Computed values

* Zn5HgSSe5 in R3: DFT-PBEsol hole mass (harmonic mean over directions) 0.222 m_e
* InSH in P-6m2: DFT-PBEsol density of states within about 0.2 eV of the Fermi level 0.308 states/eV per atom, mean Fermi velocity 5.400 10⁵ m/s, elastic constant C11 109.6 GPa, elastic constant C12 101.3 GPa, elastic constant C13 52.44 GPa, elastic constant C33 170.3 GPa